* Ba3Sr4O7 (Immm): r²SCAN+rVV10 density ρ 5.53 g cm⁻³, signed distance to the hull of all other phases (positive above) 37 meV per atom, E<sub>coh</sub> 5.36 eV per atom
* CeAgSb<sub>2</sub> (P4/nmm): r²SCAN (remark: the magnetic order is undecided) energy advantage of parallel spin alignment over the best alternative arrangement -3 meV per magnetic atom
* PbSb2O6-type CaSb<sub>2</sub>O<sub>6</sub> (P-31m): r²SCAN+U, scaled to measurement Mn²⁺ emission energy (r2SCAN+U) 2.49 eV
* Ir<sub>32</sub>O (P-43m), no spin: r²SCAN formation energy from the elements 0.1 eV per atom
* TiSiO<sub>4</sub> (Cmmm): HSE formation energy from the elements -2.9 eV per atom
* Ag<sub>16</sub>Al<sub>15</sub>SbSe<sub>8</sub>S<sub>24</sub> (P1): HSE calculated band-gap energy 2.3 eV
* Y2Ni12P7 (P-6): RPBE energy of hydrogen adsorption with the revised Perdew–Burke–Ernzerhof (RPBE) functional -0.67 eV, ΔE_H* − ΔE_S* (RPBE) 1.23 eV
* BaAs<sub>2</sub> (P2<sub>1</sub>/m): r²SCAN+rVV10 (remark: another defect is cheaper) formation energy E<sub>f</sub> of the most favorable swap defect between two different elements 2.06 eV